r2SCAN+rVV10 run on (112)-oriented PdCo₄ surface (C2/c) finished: surface energy σ = 2.38 J/m^2
DFT (r2SCAN) run on (10-10)-oriented Mn₄NbHf surface (P6₃mc) finished: surface energy σ = 2.16 J/m^2